DFT results

rVV10 predicts that H<sub>2</sub>As<sub>2</sub>ZrO<sub>6</sub> in P-3m1 (at the lattice parameters of H<sub>2</sub>P<sub>2</sub>ZrO<sub>6</sub>) (remark: without LO-TO splitting) has a highest-frequency Γ mode without LO–TO splitting of 2212 cm-1.

r2SCAN gives CdGeP<sub>2</sub> chalcopyrite ((001) in-plane biaxial strain of -1%) (remark: without LO-TO splitting) a highest-frequency Γ mode without LO–TO splitting of 386 cm-1.

PBEsol predicts that the Al-Tl-Bi compound AlTlBi<sub>2</sub> in I-42d (remark: without LO-TO splitting) has a highest-frequency Γ mode without LO–TO splitting of 273 cm-1.

PBEsol gives Al4P3As in Amm2 (remark: without LO-TO splitting) a highest-frequency Γ mode without LO–TO splitting of 426 cm-1.

rVV10 predicts that Mo<sub>3</sub>S<sub>3</sub>Se<sub>2</sub>Te in P3m1 (uniaxial ε_[1-100] = +1.6%, ε<sub>⊥</sub> = 0) (remark: without LO-TO splitting) has a highest-frequency Γ mode without LO–TO splitting of 416 cm-1.

r2SCAN gives TiS in P63/mmc (-1.2% uniaxial strain along [1-100]) (remark: without LO-TO splitting) a highest-frequency Γ mode without LO–TO splitting of 347 cm-1.

HSE12 predicts that W<sub>2</sub>HfSiC<sub>4</sub> in P3m1 (remark: without LO-TO splitting) has a highest-frequency Γ mode without LO–TO splitting of 799 cm-1.

MACE-MPA-0 (machine-learned potential) predicts that the scandium indium gallium oxide Sc<sub>2</sub>InGaO<sub>6</sub> in P-3m1 (uniaxial strain ε = -1% along [0001]) (remark: without LO-TO splitting) has a highest-frequency Γ mode without LO–TO splitting of 584 cm-1.

LDA gives the titanium manganese antimonide TiMnSb in P4/nmm (remark: without LO-TO splitting) a highest-frequency Γ mode without LO–TO splitting of 313 cm-1.

PBEsol+D4 predicts that BrCl in Cmcm ((100) in-plane biaxial strain of -0.5%) (remark: doubtful: it relaxed to a cell whose proportions differ from the given one's by over 8%; without LO-TO splitting) has a highest-frequency Γ mode without LO–TO splitting of 284 cm-1.

PBEsol gives the La-Tl-Ga compound La<sub>3</sub>Tl<sub>2</sub>Ga in P-3m1 (remark: without LO-TO splitting) a highest-frequency Γ mode without LO–TO splitting of 125 cm-1.

HSE06 predicts that the magnesium silver indium selenide Mg<sub>2</sub>AgInSe<sub>4</sub> in I-42m ((100) in-plane biaxial strain of -1.5%) (remark: without LO-TO splitting) has a highest-frequency Γ mode without LO–TO splitting of 283 cm-1.

r2SCAN gives the zirconium telluride ZrTe in P-6m2 (uniaxial strain ε = -0.75% along [11-20]) (remark: without LO-TO splitting) a highest-frequency Γ mode without LO–TO splitting of 204 cm-1.

r2SCAN gives the lithium silver fluoride LiAg<sub>4</sub>F<sub>5</sub> in I4/m (remark: without LO-TO splitting) a highest-frequency Γ mode without LO–TO splitting of 374 cm-1.

HSE06 gives Ti<sub>6</sub>BAs<sub>2</sub> in P-62m (remark: without LO-TO splitting) a highest-frequency Γ mode without LO–TO splitting of 617 cm-1.

r2SCAN gives Ga<sub>6</sub>P<sub>5</sub>Sb in P3m1 (remark: without LO-TO splitting) a highest-frequency Γ mode without LO–TO splitting of 378 cm-1.

HSE06 gives the lithium niobium oxide Li<sub>3</sub>NbO<sub>4</sub> in I-42m (remark: without LO-TO splitting) a highest-frequency Γ mode without LO–TO splitting of 837 cm-1.

PET-MAD-S 1.6 (machine-learned potential) predicts that the Ca-Ti-Pt-Al compound CaTiPt<sub>2</sub>Al in I-4m2 (remark: without LO-TO splitting) has a highest-frequency Γ mode without LO–TO splitting of 326 cm-1.

PBEsol predicts that SrLaPSe in R3m (+0.8% biaxial strain in the (0001) plane) (remark: without LO-TO splitting) has a highest-frequency Γ mode without LO–TO splitting of 236 cm-1.

r2SCAN gives Si<sub>5</sub>C<sub>3</sub> in R3m (remark: without LO-TO splitting) a highest-frequency Γ mode without LO–TO splitting of 815 cm-1.

PET-OMat-S+D3(BJ) (machine-learned potential) predicts that Sb<sub>4</sub>O<sub>2</sub>S<sub>2</sub>TeSe in Cm (uniaxial ε_[010] = +2%, ε<sub>⊥</sub> = 0) (remark: without LO-TO splitting) has a highest-frequency Γ mode without LO–TO splitting of 558 cm-1.

r2SCAN predicts that beta-Sn in I41/amd (remark: without LO-TO splitting) has a highest-frequency Γ mode without LO–TO splitting of 126 cm-1. When Sn (I41/amd) is measured, the highest zone-centre phonon is 132.5 cm⁻¹ (β-Sn, Γ5 mode, neutron scattering).

PBEsol gives the lead cadmium telluride Pb<sub>6</sub>CdTe<sub>7</sub> in I4/mmm (remark: without LO-TO splitting) a highest-frequency Γ mode without LO–TO splitting of 130 cm-1.

MACE-MPA-0 (machine-learned potential) gives the Ni-Au-Zn compound Ni<sub>2</sub>AuZn<sub>3</sub> in P4/mmm (at the lattice parameters of Ni<sub>2</sub>AuCu<sub>3</sub>) (remark: without LO-TO splitting) a highest-frequency Γ mode without LO–TO splitting of 232 cm-1.